## zinc-blende SiC
rSCAN results
remark: doubtful: it includes the strain energy of another functional's geometry
total energy with respect to the P63mc structure (form 1): -0.14 meV per atom

## 4H-ZnS, started as P63mc (form 2)
PET-OMat-S (machine-learned potential) results
total energy with respect to the P63mc structure (form 1): 0.75 meV per atom